Computed values

Co₃CuS₈ in R-3; DFT (r2SCAN); a 7.869 angstrom; c lattice constant 9.537 angstrom
MoIr3 in P63/mmc, Zr substituting for Ir, 16.7% Zr; DFT (PBEsol); density of electronic states g(E) within roughly 0.4 eV on either side of the Fermi level 0.738 states/eV per atom
SnZnSSe in P3m1; DFT-LDA; calculated minimum vertical band gap 0.828 eV
Ti2VSi3 in Amm2, neutral Si-on-Ti antisite (site 1 of 2), 36-atom cell; DFT (r2SCAN); average displacement of first-nearest-neighbor atoms away from the defect site -0.022 angstrom; maximum displacement of a host atom from its unrelaxed position 0.207 angstrom
AuInBi in P3m1, Ga substitutional on In (Ga(In)) (site 1 of 3), 1 in 12; hybrid DFT (HSE06); density of electronic states g(E) within roughly 0.4 eV on either side of the Fermi level 0.351 states/eV per atom
LaVO₄ in P2₁/c, Gd substitutional on vanadium (Gd(V)), 1 in 4; DFT (PBEsol); total spin moment m_s of the cell 5 μ_B; max. atomic spin moment m_s 6.433 μ_B
SnMoO₄ in I4₁md, W substitutional on Mo (W(Mo)), 1 in 4; DFT (r2SCAN) (remark: not the ground state; doubtful); spin polarisation near the Fermi level 94.66 %; total spin moment m_s of the cell 8 μ_B
TiNiAl₂ in P3m1, (11-20) surface, 5.6 Å film; DFT (r2SCAN); specific surface energy 1.5 J m⁻²
Co₃Cu₄ in I4mm, (100) surface, 5.0 Å film; DFT (r2SCAN) (remark: doubtful: the cells may differ in a second way, such as a distortion that only some of them made, so their differences needn't come from the stated change); mean nearest-neighbour distance 2.395 angstrom; extent of the slab's atomic coordinates along the surface normal 4.492 angstrom; minimum atomic pair distance r_min 2.223 angstrom
Sc₆ReO₁₂ in R-3, (10-11) surface, 11.7 Å film; HISS; electron affinity χ 4.1 eV
Ti₂SbS in R3m, neutral interstitial Sb (Sbᵢ), 52-atom cell; DFT (r2SCAN); density of electronic states g(E) within roughly 0.4 eV on either side of the Fermi level 0.712 states/eV per atom
K₂TlPO₄ in I-42m; MS0; formation energy -2.0 eV/atom
Bi2S3 in P-1, Si substituting for Bi (site 2 of 3), 1 in 12; hybrid DFT (HSE06); calculated largest energy gap near the Fermi level 1.303 eV; calculated highest occupied to lowest unoccupied eigenvalue gap 0.000 eV; vs experiment: undoped Bi2S3 (phase not stated): band gap 1.3 eV (direct, approximate)
CuAl2O4 in I41/amd, P substituting for Al, 1 in 8; PBEsol+SOC; density of electronic states g(E) within roughly 0.4 eV on either side of the Fermi level 0.431 states/eV per atom; total spin moment m_s of the cell 1.98 μ_B; max. atomic spin moment m_s 0.396 μ_B; maximum magnitude of the site-projected orbital moment 0.106 μ_B
c-Zr₃N₄, Sn substitutional on Zr (Sn(Zr)), 1 in 12; GW (G0W0@PBEsol); calculated largest energy gap near the Fermi level 1.587 eV; calculated highest occupied to lowest unoccupied eigenvalue gap 1.587 eV; vs experiment: undoped Zr3N4 (cubic Th3P4 type, I-43d): band gap 1.6 eV (direct; spectroscopy combined with theory, soft X-ray spectroscopy)
TiPdNiAl in F-43m; DFT (r2SCAN); a 6.045 angstrom; mass per unit volume 7.214 g/cc; mean nearest-neighbour distance 2.618 angstrom; minimum atomic pair distance r_min 2.618 angstrom
Sn2Ge2STe3 in Pm, neutral Sn vacancy (2-fold site), 32-atom cell, from the pure elements; SevenNet-l3i5 (machine-learned potential) (remark: doubtful: it includes the strain energy of another functional's geometry); energy of formation 0.5 eV
ordered In₀.₃₇₅Al₀.₆₂₅P₀.₁₂₅As₀.₈₇₅ in Cm; hybrid DFT (HSE06); calculated largest energy gap near the Fermi level 1.415 eV; calculated highest occupied to lowest unoccupied eigenvalue gap 1.415 eV
TlBr in P6₃/mmc, (11-20) surface, 11.2 Å film; DFT (PBEsol); electron affinity χ 3.1 eV
SrMn₂F₆ in P-31m; HISS; calculated band gap 5.7 eV
La2Pt3HfGe4 in P-4m2; HISS; density of electronic states g(E) within roughly 0.4 eV on either side of the Fermi level 0.261 states/eV per atom
V₁₀Ge₇ in P-31m, In substitutional on Ge (In(Ge)) (12-fold site), 1 in 14; DFT (r2SCAN); density of electronic states g(E) within roughly 0.4 eV on either side of the Fermi level 0.729 states/eV per atom
MgGaAlSe₃Te in P1; hybrid DFT (HSE06); volume per atom 27 Å³ per atom
GaAl₃N₃Sb, neutral vacancy on the Sb sublattice (V(Sb)) in a sheet, 32-atom cell, from the pure elements; hybrid DFT (HSE06) (remark: doubtful: it includes the strain energy of another functional's geometry); energy of formation 0.2 eV
RuPtAl₄ in R-3m; r2SCAN-L; calculated band gap 0.0 eV
SnGe4Se3Te2 in Cm, neutral Sn-on-Te antisite (3-fold site), 30-atom cell; hybrid DFT (HSE06); calculated largest energy gap near the Fermi level 0.351 eV; calculated highest occupied to lowest unoccupied eigenvalue gap 0.000 eV
In₃Te in R-3m, neutral interstitial H (Hᵢ), 28-atom cell; DFT (r2SCAN); maximum displacement of a host atom from its unrelaxed position 0.302 angstrom
Co4CuGa5 in P4/mmm, (110) surface, 4.0 Å film; hybrid DFT (HSE06); calculated band gap 0.0 eV
Au2Al in Fmmm; GAM; volume per atom 17 Å³ per atom
SrNiO₃ in P6₃mc, (10-10) surface, 9.3 Å film; SOGGA; VBM depth below vacuum 4.0 eV
RhCo in I4₁/amd, (110) surface, 6.4 Å film; hybrid DFT (HSE06); calculated band gap 0.0 eV
ordered PtSe₁.₈Te₀.₂ in Cm, 2D sheet, 1 layer; rVV10 (remark: doubtful); electron affinity χ 4.6 eV